Computed values

| Crystal | Symmetry | System | Theory | Remark | Result |
|---|---|---|---|---|---|
| MgZn7S6Se2 | P3m1 | Sb substituting for S (site 6 of 6), 16.7% Sb | LDA | - | computed energy gap between occupied and unoccupied states 0.000 eV |
| InPd5As | P4/mmm, no. 123 | neutral interstitial As, 28-atom simulation cell, with respect to the elemental phases | PET-OMat-S (machine-learned potential) | - | E_f 1.63 eV |
| PbTh | R-3m, no. 166 | (11-20) slab, 3.5 Å thick | r²SCAN | - | avg. NN distance rNN 3.264 Å; extent of the slab's atomic coordinates along the surface normal 1.516 Å; minimum nearest-neighbour distance 3.263 Å |
| ordered SnS1.25Se0.75 | P1, no. 1 | neutral interstitial S, 24-atom simulation cell, with respect to the elemental phases | PBE+D3(BJ) | doubtful | E_f 1.30 eV |